crystal; space group; theory; remark; energy of mixing from AuAlS2 and AuAlSe2 in the C2/c structure [meV/atom]
Al2Au2SeS3; P1; r2SCAN+rVV10; doubtful: it includes the strain energy of another functional's geometry; 8.761
AlAuSeS; P-1; DFT-HSE06; doubtful: it includes the strain energy of another functional's geometry; 16.39